Relaxed structures from a DFT study of the reaction O-AlCl2* + H2 → O-AlHCl* + HCl (co-reactant's ligand exchange; following O-H* + AlCl3 → O-AlCl2* + HCl; the grafted Al is bonded to one O and one OH of the surface) on α-cristobalite SiO2(101) with 4.9 single silanols per nm²

They can include metastable forms, forms that only their symmetry keeps from distorting, and reference structures, such as a clean host or a free molecule. Many lattices were held, and may come from another functional. Learned potentials proposed many of the starting structures, and made any amorphous part.

A slab (1 Al, 2 Cl, 15 H, 64 O and 32 Si atoms), relaxed in r2SCAN+rVV10 with the first 40 atoms held:
114
Lattice="12.8567 0 0 -2.0524 12.6918 0 0 0 27.5" pbc="T T F"
H 7.08 2.814 6
H 3.353 5.987 6
H -0.375 9.16 6
H 8.755 12.333 6
H 1.73 0.184 6.474
H 10.859 3.357 6.474
H 7.132 6.53 6.474
H 3.405 9.703 6.474
O 5.86 1.102 7.332
O 2.133 4.275 7.332
O 11.262 7.448 7.332
O 7.535 10.621 7.332
Si 6.589 2.542 7.355
Si 2.862 5.715 7.355
Si -0.866 8.888 7.355
Si 8.264 12.061 7.355
Si 2.254 0.294 7.843
O 9.266 0.518 7.774
Si 11.383 3.467 7.843
O 5.539 3.691 7.774
Si 7.656 6.64 7.843
O 1.812 6.864 7.774
Si 3.929 9.813 7.843
O 10.942 10.037 7.774
O 0 2.816 7.898
O 9.129 5.989 7.898
O 5.402 9.162 7.898
O 1.675 12.335 7.898
Si 5.232 0.017 8.345
O 2.383 1.84 8.29
Si 1.505 3.19 8.345
O 11.512 5.013 8.29
Si 10.634 6.363 8.345
O 7.785 8.186 8.29
Si 6.907 9.536 8.345
O 4.058 11.358 8.29
O 7.806 2.577 8.414
O 4.078 5.75 8.414
O 0.351 8.923 8.414
O 9.48 12.096 8.414
Si 1.645 8.063 8.846
Si 9.106 1.719 8.858
O 10.408 2.673 8.868
Si 5.377 4.896 8.86
O 6.683 5.847 8.865
O 2.954 9.014 8.869
Si 10.785 11.238 8.855
O -0.775 12.199 8.863
O 5.231 0.657 9.831
O 1.526 3.841 9.816
O 10.641 7.003 9.825
O 6.976 10.161 9.828
O 1.393 7.454 10.318
O 8.912 1.151 10.366
O 5.178 4.378 10.38
O 10.628 10.658 10.353
O 0.052 2.178 11.218
Si 0.838 3.595 11.249
O 5.498 8.476 11.208
O 1.713 11.691 11.244
Si 4.545 0.412 11.271
O 9.212 5.329 11.256
Si 9.981 6.759 11.273
Si 6.308 9.876 11.259
O 5.265 11.09 11.547
O -0.184 4.799 11.576
O 8.957 7.961 11.616
O 3.572 1.634 11.655
Si 1.894 7.664 11.839
Si 9.392 1.354 11.904
Si 5.636 4.573 11.927
Si 11.088 10.886 11.894
O 3.369 7.023 12.007
O 10.865 0.763 12.157
O 7.111 3.965 12.151
O 2.052 9.229 12.183
O -0.308 10.27 12.193
O -1.656 12.46 12.238
O 9.451 2.908 12.316
Si 4.873 7.494 12.337
O 5.748 0.392 12.377
Si 12.421 1.141 12.374
O 1.996 3.62 12.374
Si 8.66 4.317 12.404
O 5.732 6.127 12.384
O 11.149 6.789 12.39
O 7.415 9.899 12.43
Si 1.256 10.625 12.398
Si 5.026 12.235 12.64
Si -0.404 5.905 12.745
O 8.347 0.504 12.836
Si 3.313 2.777 12.785
O 0.878 6.892 12.832
Si 8.782 9.078 12.789
O 10 10.137 12.818
O 4.593 3.763 12.859
O 4.978 8.39 13.703
O -0.193 1.834 13.826
O 1.671 11.235 13.816
O 8.864 5.017 13.858
O 4.631 11.355 14.043
H 5.02 10.452 14.063
H 0.709 1.776 14.178
O 2.91 2.136 14.214
H 9.769 5.043 14.202
O -0.757 5.169 14.151
O 8.668 8.393 14.243
H -0.388 4.292 14.309
H 8.456 7.455 14.293
H 4.448 8.175 14.483
H 3.551 1.624 14.735
Al 2.952 11.338 14.945
Cl 5.01 0.495 15.98
Cl 3.22 9.595 16.123

A slab (1 Al, 2 Cl, 17 H, 64 O and 32 Si atoms), relaxed in r2SCAN+rVV10 with the first 40 atoms held:
116
Lattice="12.8567 0 0 -2.0524 12.6918 0 0 0 27.5" pbc="T T F"
H 7.08 2.814 6
H 3.353 5.987 6
H -0.375 9.16 6
H 8.755 12.333 6
H 1.73 0.184 6.474
H 10.859 3.357 6.474
H 7.132 6.53 6.474
H 3.405 9.703 6.474
O 5.86 1.102 7.332
O 2.133 4.275 7.332
O 11.262 7.448 7.332
O 7.535 10.621 7.332
Si 6.589 2.542 7.355
Si 2.862 5.715 7.355
Si -0.866 8.888 7.355
Si 8.264 12.061 7.355
Si 2.254 0.294 7.843
O 9.266 0.518 7.774
Si 11.383 3.467 7.843
O 5.539 3.691 7.774
Si 7.656 6.64 7.843
O 1.812 6.864 7.774
Si 3.929 9.813 7.843
O 10.942 10.037 7.774
O 0 2.816 7.898
O 9.129 5.989 7.898
O 5.402 9.162 7.898
O 1.675 12.335 7.898
Si 5.232 0.017 8.345
O 2.383 1.84 8.29
Si 1.505 3.19 8.345
O 11.512 5.013 8.29
Si 10.634 6.363 8.345
O 7.785 8.186 8.29
Si 6.907 9.536 8.345
O 4.058 11.358 8.29
O 7.806 2.577 8.414
O 4.078 5.75 8.414
O 0.351 8.923 8.414
O 9.48 12.096 8.414
Si 1.644 8.062 8.847
Si 9.106 1.719 8.858
O 10.409 2.673 8.868
Si 5.377 4.896 8.86
O 6.683 5.847 8.866
O 2.954 9.014 8.868
Si 10.784 11.237 8.855
O -0.775 12.199 8.863
O 5.232 0.659 9.83
O 1.525 3.84 9.818
O 10.64 7.004 9.825
O 6.977 10.162 9.828
O 1.394 7.451 10.318
O 8.912 1.15 10.365
O 5.178 4.379 10.381
O 10.626 10.655 10.352
O 0.05 2.18 11.222
O 5.505 8.472 11.204
O 1.713 11.691 11.237
Si 4.546 0.412 11.269
Si 0.84 3.594 11.252
O 9.22 5.327 11.258
Si 9.984 6.759 11.275
Si 6.31 9.876 11.258
O 5.263 11.085 11.548
O -0.181 4.8 11.582
O 8.958 7.959 11.621
O 3.574 1.634 11.655
Si 1.897 7.664 11.838
Si 9.391 1.35 11.904
Si 5.639 4.572 11.926
Si 11.09 10.884 11.892
O 3.372 7.023 12.005
O 7.113 3.965 12.147
O 10.865 0.76 12.156
O 2.056 9.229 12.179
O -0.305 10.267 12.187
O -1.655 12.458 12.235
O 9.451 2.904 12.316
Si 4.877 7.494 12.335
O 5.748 0.391 12.376
Si 12.421 1.138 12.374
O 1.998 3.617 12.377
Si 8.663 4.314 12.404
O 5.734 6.126 12.384
O 11.153 6.793 12.39
O 7.418 9.9 12.428
Si 1.258 10.624 12.392
Si 5.024 12.231 12.642
Si -0.4 5.909 12.747
O 8.346 0.499 12.835
Si 3.317 2.777 12.786
O 0.883 6.893 12.834
Si 8.784 9.08 12.79
O 10.004 10.136 12.819
O 4.597 3.762 12.859
O 4.982 8.39 13.7
O -0.196 1.824 13.831
O 1.671 11.235 13.809
O 8.862 5.011 13.861
O 4.626 11.35 14.043
H 5.013 10.446 14.059
H 0.706 1.764 14.183
O 2.92 2.135 14.216
H 9.768 5.043 14.203
O -0.756 5.179 14.156
O 8.672 8.401 14.248
H -0.376 4.308 14.325
H 8.439 7.468 14.304
H 4.448 8.179 14.478
H 3.566 1.627 14.735
Al 2.945 11.333 14.945
Cl 5.021 0.49 15.98
Cl 3.216 9.58 16.11
H 0.167 10.778 16.623
H 0.181 11.519 16.696

A slab (1 Al, 2 Cl, 17 H, 64 O and 32 Si atoms), relaxed in r2SCAN+rVV10 with the first 40 atoms held:
116
Lattice="12.8567 0 0 -2.0524 12.6918 0 0 0 27.5" pbc="T T F"
H 7.08 2.814 6
H 3.353 5.987 6
H -0.375 9.16 6
H 8.755 12.333 6
H 1.73 0.184 6.474
H 10.859 3.357 6.474
H 7.132 6.53 6.474
H 3.405 9.703 6.474
O 5.86 1.102 7.332
O 2.133 4.275 7.332
O 11.262 7.448 7.332
O 7.535 10.621 7.332
Si 6.589 2.542 7.355
Si 2.862 5.715 7.355
Si -0.866 8.888 7.355
Si 8.264 12.061 7.355
Si 2.254 0.294 7.843
O 9.266 0.518 7.774
Si 11.383 3.467 7.843
O 5.539 3.691 7.774
Si 7.656 6.64 7.843
O 1.812 6.864 7.774
Si 3.929 9.813 7.843
O 10.942 10.037 7.774
O 0 2.816 7.898
O 9.129 5.989 7.898
O 5.402 9.162 7.898
O 1.675 12.335 7.898
Si 5.232 0.017 8.345
O 2.383 1.84 8.29
Si 1.505 3.19 8.345
O 11.512 5.013 8.29
Si 10.634 6.363 8.345
O 7.785 8.186 8.29
Si 6.907 9.536 8.345
O 4.058 11.358 8.29
O 7.806 2.577 8.414
O 4.078 5.75 8.414
O 0.351 8.923 8.414
O 9.48 12.096 8.414
Si 1.644 8.063 8.846
Si 9.106 1.719 8.859
O 10.408 2.673 8.869
Si 5.377 4.896 8.86
O 6.683 5.848 8.865
O 2.954 9.014 8.868
Si 10.785 11.237 8.856
O -0.775 12.2 8.863
O 5.227 0.652 9.834
O 1.519 3.843 9.815
O 10.639 7.005 9.824
O 6.983 10.166 9.825
O 1.387 7.457 10.318
O 8.912 1.151 10.368
O 5.183 4.375 10.38
O 10.632 10.653 10.353
O 0.051 2.178 11.221
Si 0.833 3.597 11.249
O 5.494 8.489 11.197
Si 4.545 0.415 11.278
O 9.217 5.326 11.257
Si 9.981 6.759 11.273
Si 6.312 9.884 11.253
O 1.71 11.695 11.266
O 5.266 11.095 11.536
O -0.193 4.797 11.581
O 8.953 7.958 11.618
O 3.578 1.642 11.659
Si 1.9 7.663 11.836
Si 9.39 1.35 11.908
Si 5.639 4.576 11.926
Si 11.089 10.882 11.895
O 3.377 7.022 11.979
O 10.865 0.763 12.16
O 7.112 3.969 12.158
O 2.055 9.227 12.188
O -0.308 10.267 12.205
O -1.658 12.457 12.236
O 9.448 2.905 12.321
Si 4.877 7.498 12.321
O 5.751 0.392 12.382
Si 12.421 1.138 12.376
O 1.994 3.628 12.369
Si 8.663 4.316 12.407
O 5.739 6.134 12.371
O 11.149 6.796 12.388
O 7.415 9.903 12.427
Si 1.256 10.621 12.414
Si 5.026 12.229 12.642
Si -0.404 5.911 12.743
O 8.347 0.497 12.841
Si 3.311 2.79 12.784
O 0.884 6.888 12.826
Si 8.778 9.077 12.789
O 9.999 10.132 12.818
O 4.592 3.775 12.862
O 4.968 8.377 13.702
O -0.19 1.825 13.831
O 1.667 11.215 13.841
O 8.876 5.02 13.859
H 4.965 10.397 14.005
O 4.627 11.323 14.031
H 0.717 1.78 14.173
O 2.899 2.15 14.211
H 9.784 5.035 14.199
O -0.761 5.192 14.158
O 8.65 8.392 14.242
H 8.492 7.443 14.289
H -0.352 4.341 14.352
H 4.564 7.967 14.489
H 3.553 1.66 14.74
Al 2.958 11.382 14.957
Cl 5.084 0.604 15.886
Cl 3.062 7.362 15.991
H 3 8.681 16.028
H 3.149 10.16 15.962

A slab (1 Al, 2 Cl, 17 H, 64 O and 32 Si atoms), relaxed in r2SCAN+rVV10 with the first 40 atoms held:
116
Lattice="12.8567 0 0 -2.0524 12.6918 0 0 0 27.5" pbc="T T F"
H 7.08 2.814 6
H 3.353 5.987 6
H -0.375 9.16 6
H 8.755 12.333 6
H 1.73 0.184 6.474
H 10.859 3.357 6.474
H 7.132 6.53 6.474
H 3.405 9.703 6.474
O 5.86 1.102 7.332
O 2.133 4.275 7.332
O 11.262 7.448 7.332
O 7.535 10.621 7.332
Si 6.589 2.542 7.355
Si 2.862 5.715 7.355
Si -0.866 8.888 7.355
Si 8.264 12.061 7.355
Si 2.254 0.294 7.843
O 9.266 0.518 7.774
Si 11.383 3.467 7.843
O 5.539 3.691 7.774
Si 7.656 6.64 7.843
O 1.812 6.864 7.774
Si 3.929 9.813 7.843
O 10.942 10.037 7.774
O 0 2.816 7.898
O 9.129 5.989 7.898
O 5.402 9.162 7.898
O 1.675 12.335 7.898
Si 5.232 0.017 8.345
O 2.383 1.84 8.29
Si 1.505 3.19 8.345
O 11.512 5.013 8.29
Si 10.634 6.363 8.345
O 7.785 8.186 8.29
Si 6.907 9.536 8.345
O 4.058 11.358 8.29
O 7.806 2.577 8.414
O 4.078 5.75 8.414
O 0.351 8.923 8.414
O 9.48 12.096 8.414
Si 1.644 8.062 8.846
Si 9.106 1.719 8.858
O 10.409 2.672 8.868
Si 5.377 4.897 8.861
O 6.683 5.847 8.865
O 2.954 9.014 8.869
Si 10.784 11.238 8.856
O -0.775 12.199 8.863
O 5.229 0.655 9.832
O 1.527 3.841 9.816
O 10.642 7.003 9.825
O 6.978 10.161 9.828
O 1.39 7.452 10.317
O 8.91 1.153 10.367
O 5.181 4.383 10.383
O 10.627 10.659 10.355
O 0.053 2.174 11.213
Si 0.837 3.593 11.247
O 5.493 8.48 11.204
O 1.708 11.692 11.249
Si 4.544 0.412 11.273
O 9.21 5.327 11.252
Si 9.979 6.757 11.272
Si 6.307 9.878 11.256
O 5.265 11.093 11.539
O -0.189 4.795 11.57
O 8.955 7.959 11.613
O 3.574 1.637 11.655
Si 1.888 7.662 11.839
Si 9.387 1.355 11.906
Si 5.633 4.58 11.931
Si 11.083 10.885 11.898
O 3.364 7.024 12.006
O 10.862 0.768 12.158
O 7.107 3.975 12.163
O 2.044 9.227 12.183
O -0.313 10.272 12.2
O -1.664 12.459 12.246
O 9.443 2.909 12.322
Si 4.867 7.501 12.336
O 5.747 0.391 12.378
Si 12.418 1.143 12.373
O 1.992 3.619 12.374
Si 8.659 4.321 12.407
O 5.726 6.135 12.389
O 11.145 6.785 12.39
O 7.411 9.898 12.429
Si 1.252 10.625 12.402
Si 5.024 12.232 12.639
Si -0.408 5.898 12.741
O 8.344 0.502 12.837
Si 3.311 2.78 12.785
O 0.874 6.886 12.83
Si 8.776 9.073 12.788
O 9.995 10.132 12.819
O 4.588 3.77 12.86
O 4.965 8.407 13.697
O -0.196 1.848 13.822
O 1.671 11.23 13.82
O 8.875 5.03 13.856
H 5.001 10.426 14.034
O 4.629 11.339 14.034
O -0.76 5.154 14.144
H 0.705 1.788 14.177
O 2.909 2.136 14.213
H 9.782 5.042 14.197
O 8.649 8.382 14.238
H -0.409 4.266 14.284
H 8.498 7.431 14.28
H 4.452 8.183 14.485
H 3.551 1.623 14.732
Al 2.957 11.336 14.943
Cl 5.029 0.502 15.961
Cl 3.218 9.599 16.131
H 4.792 4.907 19.378
H 4.143 5.195 19.599

A slab (1 Al, 2 Cl, 17 H, 64 O and 32 Si atoms), relaxed in r2SCAN+rVV10 with the first 40 atoms held:
116
Lattice="12.8567 0 0 -2.0524 12.6918 0 0 0 27.5" pbc="T T F"
H 7.08 2.814 6
H 3.353 5.987 6
H -0.375 9.16 6
H 8.755 12.333 6
H 1.73 0.184 6.474
H 10.859 3.357 6.474
H 7.132 6.53 6.474
H 3.405 9.703 6.474
O 5.86 1.102 7.332
O 2.133 4.275 7.332
O 11.262 7.448 7.332
O 7.535 10.621 7.332
Si 6.589 2.542 7.355
Si 2.862 5.715 7.355
Si -0.866 8.888 7.355
Si 8.264 12.061 7.355
Si 2.254 0.294 7.843
O 9.266 0.518 7.774
Si 11.383 3.467 7.843
O 5.539 3.691 7.774
Si 7.656 6.64 7.843
O 1.812 6.864 7.774
Si 3.929 9.813 7.843
O 10.942 10.037 7.774
O 0 2.816 7.898
O 9.129 5.989 7.898
O 5.402 9.162 7.898
O 1.675 12.335 7.898
Si 5.232 0.017 8.345
O 2.383 1.84 8.29
Si 1.505 3.19 8.345
O 11.512 5.013 8.29
Si 10.634 6.363 8.345
O 7.785 8.186 8.29
Si 6.907 9.536 8.345
O 4.058 11.358 8.29
O 7.806 2.577 8.414
O 4.078 5.75 8.414
O 0.351 8.923 8.414
O 9.48 12.096 8.414
Si 1.645 8.063 8.846
Si 9.105 1.719 8.857
O 10.408 2.672 8.867
Si 5.377 4.896 8.86
O 6.683 5.847 8.865
O 2.954 9.014 8.869
Si 10.785 11.237 8.856
O -0.775 12.199 8.863
O 5.231 0.657 9.831
O 1.528 3.842 9.816
O 10.641 7.004 9.824
O 6.974 10.163 9.828
O 1.393 7.453 10.318
O 8.908 1.151 10.365
O 5.18 4.379 10.382
O 10.631 10.652 10.352
O 0.042 2.19 11.217
Si 0.838 3.6 11.249
O 5.494 8.483 11.208
O 1.71 11.696 11.248
Si 4.544 0.417 11.271
O 9.207 5.336 11.258
Si 9.98 6.765 11.273
Si 6.306 9.882 11.258
O 5.264 11.097 11.545
O -0.18 4.81 11.571
O 8.96 7.97 11.615
O 3.572 1.641 11.651
Si 1.893 7.667 11.839
Si 9.389 1.357 11.901
Si 5.635 4.577 11.928
Si 11.088 10.891 11.893
O 3.368 7.026 12.009
O 10.862 0.763 12.15
O 7.109 3.969 12.157
O 2.052 9.233 12.177
O -0.309 10.276 12.202
O -1.656 12.469 12.218
O 9.451 2.913 12.31
Si 4.872 7.499 12.338
O 5.746 0.396 12.379
Si 12.416 1.144 12.367
O 1.993 3.62 12.377
Si 8.66 4.321 12.405
O 5.731 6.132 12.382
O 11.146 6.793 12.39
O 7.413 9.906 12.428
Si 1.256 10.627 12.4
Si 5.026 12.241 12.64
Si -0.405 5.91 12.743
O 8.345 0.511 12.836
Si 3.312 2.78 12.786
O 0.876 6.899 12.833
Si 8.781 9.087 12.787
O 9.997 10.149 12.819
O 4.589 3.769 12.859
O 4.977 8.395 13.704
O -0.202 1.831 13.823
O 1.678 11.232 13.819
O 8.868 5.019 13.86
O 4.634 11.358 14.043
O -0.756 5.168 14.146
H 5.025 10.455 14.061
H 0.687 1.735 14.197
O 2.916 2.133 14.214
H 9.775 5.043 14.201
O 8.666 8.401 14.241
H -0.381 4.293 14.304
H 8.464 7.46 14.289
H 4.452 8.179 14.486
H 3.562 1.629 14.736
Al 2.96 11.337 14.947
H -0.598 11.908 15.056
H -1.293 11.959 15.325
Cl 5.01 0.492 15.984
Cl 3.23 9.595 16.126

A slab (1 Al, 2 Cl, 17 H, 64 O and 32 Si atoms), relaxed in r2SCAN+rVV10 with the first 40 atoms held:
116
Lattice="12.8567 0 0 -2.0524 12.6918 0 0 0 27.5" pbc="T T F"
H 7.08 2.814 6
H 3.353 5.987 6
H -0.375 9.16 6
H 8.755 12.333 6
H 1.73 0.184 6.474
H 10.859 3.357 6.474
H 7.132 6.53 6.474
H 3.405 9.703 6.474
O 5.86 1.102 7.332
O 2.133 4.275 7.332
O 11.262 7.448 7.332
O 7.535 10.621 7.332
Si 6.589 2.542 7.355
Si 2.862 5.715 7.355
Si -0.866 8.888 7.355
Si 8.264 12.061 7.355
Si 2.254 0.294 7.843
O 9.266 0.518 7.774
Si 11.383 3.467 7.843
O 5.539 3.691 7.774
Si 7.656 6.64 7.843
O 1.812 6.864 7.774
Si 3.929 9.813 7.843
O 10.942 10.037 7.774
O 0 2.816 7.898
O 9.129 5.989 7.898
O 5.402 9.162 7.898
O 1.675 12.335 7.898
Si 5.232 0.017 8.345
O 2.383 1.84 8.29
Si 1.505 3.19 8.345
O 11.512 5.013 8.29
Si 10.634 6.363 8.345
O 7.785 8.186 8.29
Si 6.907 9.536 8.345
O 4.058 11.358 8.29
O 7.806 2.577 8.414
O 4.078 5.75 8.414
O 0.351 8.923 8.414
O 9.48 12.096 8.414
Si 1.645 8.063 8.846
Si 9.106 1.719 8.858
O 10.408 2.672 8.867
Si 5.377 4.896 8.861
O 6.683 5.847 8.865
O 2.954 9.014 8.869
Si 10.784 11.238 8.855
O -0.775 12.199 8.863
O 5.23 0.659 9.83
O 1.527 3.841 9.816
O 10.641 7.003 9.825
O 6.975 10.16 9.828
O 1.392 7.452 10.317
O 8.911 1.151 10.366
O 5.18 4.38 10.382
O 10.629 10.658 10.353
O 0.052 2.177 11.216
Si 0.838 3.594 11.248
O 5.495 8.48 11.21
O 1.712 11.692 11.242
Si 4.545 0.414 11.27
O 9.209 5.329 11.254
Si 9.979 6.759 11.272
Si 6.307 9.879 11.259
O 5.265 11.093 11.545
O -0.186 4.798 11.572
O 8.956 7.961 11.615
O 3.571 1.636 11.654
Si 1.891 7.663 11.839
Si 9.39 1.354 11.905
Si 5.634 4.576 11.93
Si 11.087 10.886 11.895
O 3.366 7.024 12.007
O 10.864 0.766 12.158
O 7.108 3.97 12.158
O 2.05 9.229 12.181
O -0.308 10.273 12.197
O -1.659 12.46 12.241
O 9.448 2.91 12.316
Si 4.87 7.497 12.338
O 5.747 0.394 12.376
Si 12.42 1.142 12.373
O 1.993 3.619 12.375
Si 8.659 4.319 12.405
O 5.728 6.13 12.387
O 11.146 6.786 12.39
O 7.415 9.902 12.429
Si 1.257 10.626 12.397
Si 5.024 12.236 12.642
Si -0.406 5.902 12.742
O 8.345 0.505 12.837
Si 3.311 2.778 12.786
O 0.875 6.891 12.83
Si 8.779 9.078 12.788
O 10 10.135 12.818
O 4.59 3.765 12.86
O 4.971 8.395 13.704
O -0.194 1.839 13.824
O 1.676 11.238 13.812
O 8.87 5.022 13.857
O 4.627 11.351 14.04
O -0.756 5.162 14.147
H 5.008 10.443 14.054
H 0.707 1.778 14.179
O 2.907 2.134 14.213
H 9.775 5.041 14.2
O 8.657 8.39 14.24
H -0.394 4.28 14.296
H 8.479 7.445 14.286
H 4.452 8.171 14.488
H 3.551 1.627 14.736
Al 2.951 11.349 14.949
Cl 5.042 0.522 15.954
H -0.039 11.356 16.012
Cl 3.218 9.616 16.14
H 0.131 11.268 16.733

A slab (1 Al, 2 Cl, 17 H, 64 O and 32 Si atoms), relaxed in r2SCAN+rVV10 with the first 40 atoms held:
116
Lattice="12.8567 0 0 -2.0524 12.6918 0 0 0 27.5" pbc="T T F"
H 7.08 2.814 6
H 3.353 5.987 6
H -0.375 9.16 6
H 8.755 12.333 6
H 1.73 0.184 6.474
H 10.859 3.357 6.474
H 7.132 6.53 6.474
H 3.405 9.703 6.474
O 5.86 1.102 7.332
O 2.133 4.275 7.332
O 11.262 7.448 7.332
O 7.535 10.621 7.332
Si 6.589 2.542 7.355
Si 2.862 5.715 7.355
Si -0.866 8.888 7.355
Si 8.264 12.061 7.355
Si 2.254 0.294 7.843
O 9.266 0.518 7.774
Si 11.383 3.467 7.843
O 5.539 3.691 7.774
Si 7.656 6.64 7.843
O 1.812 6.864 7.774
Si 3.929 9.813 7.843
O 10.942 10.037 7.774
O 0 2.816 7.898
O 9.129 5.989 7.898
O 5.402 9.162 7.898
O 1.675 12.335 7.898
Si 5.232 0.017 8.345
O 2.383 1.84 8.29
Si 1.505 3.19 8.345
O 11.512 5.013 8.29
Si 10.634 6.363 8.345
O 7.785 8.186 8.29
Si 6.907 9.536 8.345
O 4.058 11.358 8.29
O 7.806 2.577 8.414
O 4.078 5.75 8.414
O 0.351 8.923 8.414
O 9.48 12.096 8.414
Si 1.646 8.063 8.847
Si 9.107 1.72 8.854
O 10.409 2.674 8.868
Si 5.377 4.894 8.857
O 6.682 5.847 8.866
O 2.954 9.016 8.869
Si 10.785 11.238 8.855
O -0.774 12.2 8.864
O 5.235 0.665 9.827
O 1.526 3.848 9.813
O 10.645 7.006 9.823
O 6.945 10.16 9.834
O 1.404 7.451 10.319
O 8.921 1.146 10.36
O 5.178 4.343 10.364
O 10.636 10.656 10.353
O 0.067 2.181 11.219
Si 0.847 3.602 11.25
O 5.506 8.473 11.241
O 1.736 11.681 11.23
Si 4.548 0.413 11.264
O 9.209 5.341 11.255
Si 9.987 6.765 11.274
Si 6.301 9.88 11.282
O -0.178 4.801 11.583
O 8.968 7.972 11.616
O 5.264 11.092 11.607
O 3.557 1.619 11.653
Si 1.913 7.655 11.839
Si 9.418 1.364 11.89
Si 5.652 4.537 11.904
Si -1.747 10.887 11.89
O 3.382 7.006 12.012
O 10.884 0.758 12.149
O 7.127 3.923 12.122
O 2.074 9.221 12.182
O -0.286 10.269 12.185
O -1.634 12.461 12.231
O 9.492 2.921 12.288
O 5.758 6.093 12.334
O 5.748 0.41 12.373
Si 12.439 1.139 12.37
O 2.011 3.631 12.367
Si 8.668 4.309 12.39
O 11.155 6.792 12.389
Si 4.893 7.458 12.353
O 7.437 9.918 12.427
Si 1.28 10.618 12.386
Si -0.397 5.911 12.748
Si 5.036 12.278 12.658
O 8.365 0.537 12.832
Si 3.316 2.771 12.779
O 4.613 3.735 12.849
O 0.887 6.895 12.831
Si 8.8 9.093 12.783
O 10.027 10.139 12.823
O -0.178 1.824 13.827
O 5.045 8.263 13.754
O 1.7 11.24 13.798
O 8.843 4.992 13.854
O 4.646 11.528 14.13
H 0.728 1.782 14.171
O 2.9 2.141 14.209
H 9.745 5.049 14.201
O -0.751 5.186 14.159
O 8.689 8.418 14.246
H -0.372 4.315 14.33
H 8.365 7.513 14.308
H 4.413 8.173 14.479
H 5.286 10.872 14.47
H 3.528 1.628 14.745
Al 2.941 11.371 14.962
H 6.818 9.964 15.293
H 6.569 10.436 15.818
Cl 4.857 0.475 16.081
Cl 3.278 9.623 16.116

A slab (1 Al, 1 Cl, 16 H, 64 O and 32 Si atoms), relaxed in r2SCAN+rVV10 with the first 40 atoms held:
114
Lattice="12.8567 0 0 -2.0524 12.6918 0 0 0 27.5" pbc="T T F"
H 7.08 2.814 6
H 3.353 5.987 6
H -0.375 9.16 6
H 8.755 12.333 6
H 1.73 0.184 6.474
H 10.859 3.357 6.474
H 7.132 6.53 6.474
H 3.405 9.703 6.474
O 5.86 1.102 7.332
O 2.133 4.275 7.332
O 11.262 7.448 7.332
O 7.535 10.621 7.332
Si 6.589 2.542 7.355
Si 2.862 5.715 7.355
Si -0.866 8.888 7.355
Si 8.264 12.061 7.355
Si 2.254 0.294 7.843
O 9.266 0.518 7.774
Si 11.383 3.467 7.843
O 5.539 3.691 7.774
Si 7.656 6.64 7.843
O 1.812 6.864 7.774
Si 3.929 9.813 7.843
O 10.942 10.037 7.774
O 0 2.816 7.898
O 9.129 5.989 7.898
O 5.402 9.162 7.898
O 1.675 12.335 7.898
Si 5.232 0.017 8.345
O 2.383 1.84 8.29
Si 1.505 3.19 8.345
O 11.512 5.013 8.29
Si 10.634 6.363 8.345
O 7.785 8.186 8.29
Si 6.907 9.536 8.345
O 4.058 11.358 8.29
O 7.806 2.577 8.414
O 4.078 5.75 8.414
O 0.351 8.923 8.414
O 9.48 12.096 8.414
Si 1.644 8.062 8.847
Si 9.106 1.719 8.856
O 10.409 2.672 8.868
Si 5.378 4.897 8.859
O 6.683 5.848 8.865
O 2.954 9.014 8.869
Si 10.783 11.238 8.854
O -0.774 12.198 8.863
O 5.24 0.665 9.825
O 1.537 3.827 9.825
O 10.647 7.004 9.824
O 6.96 10.157 9.832
O 1.392 7.449 10.317
O 8.91 1.151 10.363
O 5.183 4.378 10.38
O 10.61 10.661 10.351
O 0.059 2.161 11.218
O 9.215 5.325 11.245
O 5.501 8.474 11.234
O 1.735 11.672 11.214
Si 4.549 0.402 11.258
Si 0.851 3.575 11.259
Si 9.987 6.754 11.271
Si 6.308 9.876 11.273
O 3.562 1.614 11.64
O -0.169 4.781 11.584
O 8.963 7.953 11.618
O 5.268 11.087 11.577
Si 1.896 7.657 11.838
Si 9.395 1.356 11.898
Si 5.641 4.568 11.926
Si 11.089 10.874 11.887
O 3.369 7.011 12.002
O 10.865 0.754 12.146
O -0.302 10.256 12.146
O 7.117 3.963 12.152
O 2.057 9.22 12.182
O -1.656 12.446 12.25
O 9.464 2.911 12.309
O 5.747 0.406 12.368
Si 12.42 1.126 12.371
O 1.997 3.582 12.401
Si 8.668 4.316 12.397
O 5.728 6.118 12.395
O 11.154 6.772 12.388
Si 4.868 7.487 12.354
O 7.431 9.902 12.429
Si 1.258 10.617 12.373
Si -0.397 5.892 12.746
Si 5.025 12.25 12.651
O 8.346 0.522 12.836
Si 3.328 2.748 12.783
O 4.601 3.743 12.848
O 0.881 6.883 12.832
Si 8.788 9.07 12.791
O 10.016 10.118 12.823
O 4.956 8.371 13.726
O -0.207 1.825 13.826
O 1.637 11.251 13.785
O 8.879 5.019 13.85
O 4.609 11.44 14.078
H 0.684 1.742 14.197
O 2.981 2.085 14.221
H 9.786 5.042 14.189
O -0.75 5.155 14.153
O 8.66 8.38 14.242
H 4.998 10.545 14.172
H -0.402 4.266 14.293
H 8.485 7.434 14.285
H 4.416 8.157 14.497
H 3.619 1.507 14.665
Al 2.882 11.498 14.944
H 4.857 0.254 15.581
Cl 3.2 9.788 16.182
